Calculated properties

At the MACE-MPA-0 (machine-learned potential) level, Co(Pd) (site 2 of 2) in Au₁₂Pd₃V (P4/mmm) (site fraction 1/6) shows a substitution energy of 1.3 eV. At the rMS-RPBEl level, V substituting for Mn in MnPdTe (R3m) (1 in 8) (remark: doubtful: it includes the strain energy of another functional's geometry) shows a substitution energy of 0.8 eV. According to HSE, Hf(Sc) in AlGaSc (P6̄m2) (site fraction 1/12) (remark: doubtful) has a substitution energy of 0.5 eV. At the r²SCAN level, Cd(Zn) in Zn₃N₂ (zinc nitride) (Ia3̄) (site fraction 1/24) shows a substitution energy of 1.1 eV.